[HSE] rhombohedral Sb2Te3 [R-3m], Sr on Sb's site: r_min(Sr–Te), charge state q = -1 = 3.24 Å, Sr displacement from the ideal lattice site, charge state -1 = 0.02 Å